DFT results

Nb₆FeGa₂ intermetallic in P6̄2m / r²SCAN / unscreened plasma energy of free electrons: 3.56 eV / least unscreened plasma energy over polarisations: 2.40 eV / lowest plasmon: 19.70 eV / sunlight absorbed by an opaque piece: 40 % / daylight through a 10 nm film: 18 % / width of hyperbolic range: 0.00 eV